HfZr2N4 (space group Pnma) by r2SCAN => volume per atom 12.1 A^3/atom
GeHgTe (space group P3m1, no. 156) by r2SCAN+rVV10 => volume per atom 27.0 A^3/atom
La3ScO (space group Pm-3m) by r2SCAN+rVV10 => volume per atom 26.6 A^3/atom
TiWCu (space group P4/nmm) by r2SCAN => volume per atom 14.6 A^3/atom
AlLiO4Ti (space group Imma, no. 74) by r2SCAN => volume per atom 9.8 A^3/atom
InMgY (space group P-62m, no. 189) by r2SCAN => volume per atom 25.4 A^3/atom
C3Cr2Ti2 (space group R-3m, no. 166), no spin by r2SCAN => volume per atom 10.0 A^3/atom
MgNa2O8Si3 (space group P21, no. 4) by HSE06 => volume per atom 13.0 A^3/atom